Calculated properties

Within mBEEF, BeInAlSeS3 (P1) is found to have an energy of mixing ΔE_mix (reference states: BeInAlSe4 and BeInAlS4, both in space group I-4) of 4.004 meV per atom.